Calculated properties

With LDA, we obtain for beryllium-doped ZrO2 in the polar Pca2_1 phase, Be on 3.12% of cation sites with compensating V_O on 1.56% of O sites (epitaxial constraint: polar phase (111), biaxial strain -2%, orientation of lowest energy for this phase, 1 SQS, Zr31BeO63) (remark: not checked against measurements) a shortest edge of the pseudocubic cell of 4.978 Å, a middle edge of the pseudocubic cell of 4.995 Å and a longest edge of the pseudocubic cell of 5.171 Å.
Calculations on an ordered monolayer of the thiol C11H24S (R-SH → RS* + ½ H2, R = undecyl) on clean NiAl(110) surface (grafting density 3.46 molecules/nm², 2 per simulation cell) with rev-vdW-DF2 (remark: not checked against measurements) yield a reaction energy per molecule (from the uncoated surface and the gas, negative if favourable) of -2.07 eV, a reaction energy per area (from the uncoated surface and the gas, negative if favourable) of -7.2 eV/nm² and a work function of the uncoated surface of 4.89 eV.
With TASK, we obtain for an O-vacancy defect with NH added, near the a-Al2O3/a-InGaZn4O7 heterointerface (0.2 Å deep in a-Al2O3, measured from interface 1) (remark: one site in one model; a metastable level in HSE06; the passivant doesn't stay bonded at the defect; the same calculation in HSE06 missed its lab check) a transition level above valence band of amorphous InGaZn4O7 (-1/-2) of 1.29 eV.
Calculations on a supported Mg_6 cluster on 1L PtSe2 (1T polytype) (minimum-energy configuration found, non-reacted with the surface) with r2SCAN+rVV10 (remark: this method missed its lab check; a larger cell may hold a lower, longer shape; rests on an intact structure that is metastable against reacting with the surface) yield a binding energy per atom against isolated adatoms (positive if bound) of 0.27 eV, an energy to detach one atom as an isolated adatom of 0.41 eV, an energy per atom relative to the bulk metal of 0.55 eV, a binding energy per atom against free atoms (positive if bound) of 1.26 eV, an energy to split into adsorbed clusters of 4 and 2 atoms of 0.78 eV and an energy to split into adsorbed clusters of 3 and 3 atoms of 1.05 eV.
Calculations on hydroxyl-terminated monoclinic-phase ZrO2(001) carrying 7.5 bridging OH groups per nm², after 0.9 OH groups per nm² were each replaced by one Cl (surface unit cell of 1.07 nm²) with RPBE//r2SCAN+rVV10 yield a shift of the vacuum level from the unmodified surface (against the potential deep in the slab) of 0.33 eV.
With RPBE, we obtain for the O–P complex (O_{S}–P_{S}) in 2H-molybdenum disulphide in P63/mmc (2H polytype, at the measured lattice, charge -1, C3v symmetry, local vibrational mode: the 2nd highest of 3, 2-fold degenerate) (remark: may lie within the host's longitudinal optical band) a harmonic wavenumber of 470 cm-1.
Calculations on gaseous Co(acac)(CO) (name: (acetylacetonato)(carbonyl)cobalt) with ωB97X-D3(BJ) yield a zero-point energy of 3.304 eV.
Calculations on a Cl atom (bonded to Si of the surface) of reacted SiCl4 (split into Cl3Si (on C and Si) and Cl (on Si)) on clean (11-20) surface of the 4H polytype of SiC (adsorbate coverage of 0.93 per nm²) with r2SCAN ΔSCF on r2SCAN+rVV10 geometries (remark: not checked against measurements; other products may be lower) yield a core-level Cl 2p3/2 binding-energy shift (relative to Cl bonded to Si in gaseous SiCl4) of -2.50 eV, an initial-state part of the Cl 2p3/2 shift (relative to Cl bonded to Si in gaseous SiCl4) of -0.70 eV and a final-state (screening) part of the Cl 2p3/2 shift (relative to Cl bonded to Si in gaseous SiCl4) of -1.80 eV.
With vdW-DF2, we obtain for BCl3 on H-covered Co(0001) (θ_H = 1 ML, fcc hollows) (non-dissociative adsorption, θ = 1.19 nm⁻²) (remark: not checked against measurements) an adsorption energy (negative if bound) of -0.35 eV.
With HSE06, we obtain for defect complex of W_Zn and H near the interface of amorphous HfO2 on amorphous InGaZn4O7 (2.7 Å deep in a-InGaZn4O7, measured from interface 1) (remark: one site in one model; its depth differs with its charge) a net spin moment (charge state +4) of 1 μB and a largest Hirshfeld spin of one atom, on W (charge state +4) of 0.72 μB.
Calculations on migration of the F atom deeper into Al3Ti at its Al-terminated (110) surface (5.7 F/nm² (4/cell), weakest-bound adatom, surface → subsurface (≤ 2.15 Å deep), most stable site of each, rest on the surface) with RPBE on rescaled rev-vdW-DF2 geometries (remark: not checked against measurements; a lower route may have been missed) yield an overall barrier (without zero-point energy) of 2.92 eV.
Calculations on stepped V(110) with a close-packed step and a single V adatom with r2SCAN+rVV10 (remark: this method missed its lab check on barriers; functionals disagree on its spin) yield a barrier for descending the step by a hop, from its upper edge of 1.415 eV and a barrier for descending the step by exchange, from its upper edge of 0.454 eV.
Calculations on an O vacancy near the interface of HfO2 on Si(001) (6.5 Å into the amorphous HfO2 from interface 1, the upper (001) face of Si against HfO2, total charge 0, reaction: the O vacancy + H2 → 2 H on its cations) with r2SCAN+rVV10 (remark: one path at one site in one model; the start was held apart, and is no minimum; the H2 is bound to the site; not checked against measurements) yield a reaction energy (final less initial state) of -1.94 eV.
Calculations on a Ga atom (bonded to 4 O; to 5 O without the defect; 3.16 Å from the defect) at interstitial H (charge +1; as a hydroxyl; nearest metals Ga at 2.3 Å, Ga at 2.5 Å, Ga at 2.5 Å, Ga at 2.7 Å and Ga at 3.2 Å) in amorphous oxide of In and Ga in the atomic ratio 1:5 with r²SCAN (remark: such values missed their lab check; a learned potential made the glass) yield a quadrupole coupling C_Q of ⁷¹Ga of -23.6 MHz and a field-gradient asymmetry η of 0.74.
Calculations on an O atom (bonded to 1 In and 2 Zn; 3.18 Å from the defect) at interstitial H (charge -1; as a hydroxyl; nearest metals Zn at 2.4 Å, In at 2.6 Å, In at 2.7 Å, Zn at 2.8 Å and In at 2.9 Å) in amorphous In-Zn oxide (In:Zn = 2:1) with LAK on r2SCAN geometries (remark: such values missed their lab check; a learned potential made the glass; it may ionize in a larger cell; metals trap two of the electrons, and in HSE06 such forms are almost never as stable as charge +1; includes a lasting rearrangement of the glass) yield a quadrupole coupling C_Q of ¹⁷O of 1.72 MHz.
With r²SCAN, we obtain for the F–La complex (F_{O}–La_{Hf}) in HfZrO4 (HZO) in Pc (ordered alloy, lowest-energy configuration for each charge state) (remark: not checked against measurements) a relaxation volume (charge -1, Fermi level at the valence band top) of 16.6 Å³ and a relaxation volume (charge -1, Fermi level at the conduction band bottom) of 14.5 Å³.
Calculations on thermal ALD of NiSi on Ni/Si-terminated NiSi(010) (axes b < a < c) from Ni(tmeda)Cl2, then SiH2I2 (doses: 10 Pa for 2 s then 100 Pa for 10 s, with 5 s purges, tmeda: tetramethylethylenediamine) with a mean-field microkinetic model on r2SCAN+rVV10//rev-vdW-DF2 (worse than guessing on published processes) (remark: this model missed its lab check; growth from the precursor alone may be false; the model has no sink for the precursor's carbon, so any that stays limits growth; some by-products' volatility is assumed; the precursor may be bound too weakly, as this method favours another spin; saturation is unsure, as dense layers rebuild the surface) yield a lowest temperature of the ALD window (scanned from 50 to 400 °C) of 225 °C.
Calculations on a shorted thin-film capacitor of wurtzite-structured Zn0.67Mg0.33O(0001) with N-terminated ZrN(111) as top and bottom electrodes (single-domain film of 8 cation layers, zigzag-chain ordering of the minority cation, abrupt interfaces, rocksalt ZrN coherently strained to the film) with r2SCAN+rVV10 (remark: not checked against measurements) yield a mean out-of-plane polar cation-anion offset in the bulk of 0.61 Å.
Calculations on a C atom (bonded to 3 H and C; one of 3 alike) of intact adsorbed (2,4-dimethylpentadienyl)(ethylcyclopentadienyl)ruthenium on SiO2 (amorphous, dried, strained and exposed Si, free OH: 1.4/nm²) (adsorbate coverage of 0.69 per nm²) with HSE06 ΔSCF on r2SCAN+rVV10 geometries (remark: not checked against measurements; one small patch, and a learned potential made the glass; the surface is metastable, as it has a lower form) yield a core-level C 1s binding-energy shift (relative to C bonded to 3 H and C in gaseous Ru(EtCp)(dmpd), C-C 1.50 Å) of 1.10 eV.
With r2SCAN+rVV10, we obtain for a single Na adatom on unpassivated Ti-terminated TiN(111) (remark: this method missed its lab check on barriers; a barrier under about 0.01 eV isn't resolved; the slab's magnetism may be an artefact) a hopping diffusion barrier in the easiest direction of 0.005 eV.
With PBEsol at r2SCAN's lattice, we obtain for the Al–Mo complex (Al_{In}–Mo_{In}) in cubic indium(III) oxide (charge +3, C1 symmetry, local vibrational mode: the highest of 3 found about its light atoms, mostly of atoms other than the defect's Al) (remark: its lab check passed, but had no case like this; the structure may be metastable in r2SCAN; further local modes may be missing; may lie within the host's longitudinal optical band) a harmonic wavenumber of 608 cm-1.
Calculations on the F–vacancy complex (F_{O}–V_{La}) in rhombohedral LAO in R-3c (most stable geometry for each charge state) with HSEsol (remark: rough, as the host's stress is far from linear; not checked against measurements) yield a relaxation volume (charge 0) of 0.0 Å³.
With r2SCAN-D4//rev-vdW-DF2, we obtain for solid V2(OiPr)8 (molecular crystal, space group P-1, 1 formula unit per primitive cell) (remark: the same calculation in rev-vdW-DF2 missed its lab check on differences between like compounds; melting and decomposition are ignored; this method overstates metal-organics' vapor pressures, on average over tenfold) a log10 of the vapor pressure in Pa (0 °C) of -0.2, a log10 of the vapor pressure in Pa (25 °C) of 1.5, a log10 of the vapor pressure in Pa (50 °C) of 3.0, a log10 of the vapor pressure in Pa (100 °C) of 5.4 and a sublimation temperature at a vapor pressure of 1 Torr of 307 K.
With r2SCAN+rVV10, we obtain for the P21/c monoclinic phase of Hf0.5Zr0.5O2 with Y dopants on 3.12% of cation sites and P co-dopants on 3.12% (no applied stress, one SQS realization with cell contents Hf15Zr15YPO64) a monoclinic angle of 98.7 degrees and a volume per cation site of 34.95 Å³.
Calculations on a C atom (bonded to 3 H and Si; one of 2 alike) of intact adsorbed SiMe2(NMe2)2 on bare Pd(111) (coverage 0.95 per nm²) with RPBE ΔSCF on r2SCAN+rVV10 geometries (remark: not checked against measurements) yield a core-level C 1s binding-energy shift (relative to C bonded to 3 H and Si in gaseous SiMe2(NMe2)2, after adding the adsorbate-free surface's work function) of -0.25 eV.
Calculations on the reaction Rh(EtCp)(cod)* + O* → Rh(EtCp)* + cyclo[CH(O)CH2CH2CHCHCH2CH2CH]* on Rh(100) (cod: 1,5-cyclooctadiene) with harmonic transition-state theory on r2SCAN+rVV10//rev-vdW-DF2 (remark: the same calculation in rev-vdW-DF2 missed its lab check on barriers; an adsorbed state has a lower form, perhaps behind a barrier; only an estimate, as no saddle converged) yield a log10 of the forward rate constant in s⁻¹ (200 °C, per site at unit coverages) of -21.8, a log10 of the forward rate constant in s⁻¹ (300 °C, per site at unit coverages) of -15.7 and a log10 of the forward rate constant in s⁻¹ (400 °C, per site at unit coverages) of -11.4.
Calculations on an O atom (bonded to 3 Ga; 3.21 Å from the defect) at an O vacancy holding two H (charge 0; as two H on metals; the missing O was bonded to 1 In, 1 Ga and 2 Zn; nearest metals Zn at 1.9 Å, Zn at 2.0 Å, In at 2.2 Å, Ga at 2.3 Å and Ga at 3.6 Å) in amorphous mixed oxide of indium, gallium and zinc in the atomic proportions 1:4:1 with LAK on r2SCAN geometries (remark: such values missed their lab check; a learned potential made the glass; includes a lasting rearrangement of the glass) yield a quadrupole coupling C_Q of ¹⁷O of 3.81 MHz.
With r2SCAN+rVV10, we obtain for the band of the Si-H stretch of SiH3 bonded to O (the 2nd highest in wavenumber of 3 such; one mode per cell) at the reacting site after the step O-H* + SiH3(NiPr2) → O-SiH3* + HNiPr2 on a-InGaZnO4 (6.9 OH/nm²) (1.2 nm² supercell) (remark: such values missed their lab check in r2SCAN+rVV10; one small patch, and a learned potential made the glass; the product may have lower forms) a harmonic wavenumber of 2166 cm-1, an anharmonic wavenumber (Morse estimate) of 2089 cm-1 and a harmonic wavenumber with D in place of H of 1555 cm-1.
Calculations on the reaction MoO2I2* → MoO2I* + I* on Mo(110) precovered with 14.3 Al per nm² (1.12 nm² cell) with r2SCAN+rVV10//rev-vdW-DF2 (remark: the same calculation in rev-vdW-DF2 missed its lab check on clean surfaces' barriers) yield an energy of the transition state relative to the gas-phase reactant of -4.50 eV and an energy of the transition state less that on the clean surface, both relative to the gas of 2.12 eV.
With PBEsol on rescaled r2SCAN geometries (VASP), we obtain for O substituting for Si at an extrinsic stacking fault (ESF) on (111) in Si (silicon) in Fd-3m (net charge 0 e) (remark: not checked against measurements) a segregation energy (on the site nearest the fault plane, negative if bound) of 0.010 eV and a segregation energy (on the lowest site near the fault, negative if bound) of -0.023 eV.
Calculations on one H2O molecule in amorphous ZnSnO3 with transition-state theory on PBE0-D3(BJ) on r2SCAN+rVV10 geometries (remark: not checked against measurements; a learned potential made the glass; may hold only below about 10^5 Pa; for the intact gas, which may also react with the glass; may be too low, as a cell with no path isn't counted; uncertain by an order of magnitude or more; a real film may be far more permeable) yield a log10 of the permeability in mol/(m s Pa) (dilute gas, 25 °C, median from one cell) of -60.9.
Calculations on layered hexagonal (held flat) GaN with Ca on 8.33% of the cation sites and Ti on 8.33% of the cation sites (clamped to the wurtzite phase's (0001) plane at -2% biaxial strain, one quasi-random Ga40Ca4Ti4N48 cell) with LDA (remark: not checked against measurements) yield a lattice constant a of 3.148 Å and a lattice constant c of 5.210 Å.